{"formula": "amorphous InGaZnO4 of low density (4.75 g/cm³)", "case": "O atom (bonded to 1 In, 1 Ga and 1 Zn; 3.21 Å from the defect) at an O vacancy holding two H (charge 0; as two H on metals; the missing O was bonded to 2 In and 1 Zn; nearest metals In at 2.1 Å, In at 2.5 Å, Zn at 2.5 Å, Zn at 2.6 Å and Zn at 3.7 Å)", "xc": "LAK on r2SCAN geometries", "remark": "such values missed their lab check; a learned potential made the glass", "nuclear quadrupole coupling constant C_Q of ¹⁷O [MHz]": 5.22}
{"formula": "(101) surface of α-cristobalite SiO₂ with 4.9 Q³ silanols/nm²", "case": "band of the O-H stretch of weakly hydrogen-bonded OH bonded to Si (the lower in wavenumber of 2 such; one mode per cell) at the reacting site after the step Hf-O-H* + ZrCl4 → Hf-O-ZrCl3* + HCl (earlier: HfCl4 binds at O-H and loses Cl as HCl, then H2O replaces the grafted group's Cl with OH, releasing HCl (three times)), in-plane cell area of 1.6 nm²", "xc": "r2SCAN+rVV10", "remark": "such values missed their lab check in r2SCAN+rVV10; the product may have lower forms; rough for a hydrogen-bonded group", "band position with Morse anharmonic correction [1/cm]": 3424}